First-principles data

Hf2MoPd in P4/mmm was studied in PBEsol+DMFT, where its largest local d moment surviving at long times in the paramagnet equals 0.130 μB, its highest instantaneous on-site magnetic moment of the d electrons equals 1.713 μB and its quasiparticle mass renormalization equals 1.066.
ScInZr2B4 in Cmmm was studied in MACE-MPA-0 (machine-learned potential), where its formation energy per atom equals 0.13 eV atom⁻¹.
Mn2Ge in P6_3/mmc was studied in HSE12, where its DOS near EF (about ±0.2 eV) equals 0.473 states/eV per atom, its spin polarization P close to the Fermi level equals -41.21 % and its largest single-site spin moment (m_max) equals 4.451 μB.
Within MGGAC, ZnInF5 in C2/c is found to have an electron band mass of 0.46 mₑ.